First-principles data

Q: What does PBEsol give for SrAg2 (P6/mmm, #191)?
A: The ΔEf is -0.25 eV/atom.

Q: What does vdW-DF-C09 give for V2Pb (I4/mmm)?
A: The ΔEf is 0.27 eV/atom.

Task: estimate the BLYP result for Pb3SnS4 (Pmn21, #31) (remark: doubtful: it includes the strain energy of another functional's geometry).
Answer: ΔEf -0.51 eV/atom

Q: What does r²SCAN give for ordered Cd0.5Hg0.5S0.75Se0.25 (Pm, #6)?
A: The ΔEf is -0.49 eV/atom.

Q: What does PBEsol give for Ti4Al2CN (P-31m)?
A: The ΔEf is -1.03 eV/atom.

Task: estimate the r²SCAN result for Sn3SeTe2 (P-3m1, #164).
Answer: ΔEf -0.31 eV/atom

Q: What does HSE06 give for Ti2TaVGe2 (Immm, #71)?
A: The ΔEf is -0.64 eV/atom.

Task: estimate the MS-B86bl result for NbWPtCu (Pmm2) (remark: doubtful: it includes the strain energy of another functional's geometry).
Answer: ΔEf -0.14 eV/atom

Task: estimate the RPA@r2SCAN result for SnSTe (P2/m, #10).
Answer: ΔEf -0.32 eV/atom

Q: What does MS1 give for V2PdLi (P4/mmm, #123)?
A: The ΔEf is 0.02 eV/atom.

Q: What does PBEsol give for Mg4CuSe5 (Immm)?
A: The ΔEf is -0.97 eV/atom.

Task: estimate the HSE06 result for ordered Hg0.4Zn0.6S0.6Te0.4 (R3m, #160).
Answer: ΔEf -0.52 eV/atom